Computed values

PBEsol on r2SCAN+rVV10 geometries predicts that an unsupported (-111) nanosheet comprising 6 cationic layers of m-ZrO2 (P21/c) (with 2 H2O taken up on each face, doped with 1 Sr for Zr and 1 O vacancy per 44 Å² cell, dopants in the second cation layer) (remark: the same calculation in r2SCAN+rVV10 missed its lab check) has a dopant segregation energy referenced to the mid-film site, negative when segregation is favored of -0.249 eV per Sr.